Ho2CCl2 (R-3m, rhombohedral), carriers: electrons, level: amset-hse06, length: 12, thickness: 3, oxide: 0.7, gates: 2, supply: 0.6, off: -8, mobility: 88.2, mass: 0.407, states mass: 2.26 / HSE06 / Fröhlich scattering rate of electrons in the channel 59.2 per ps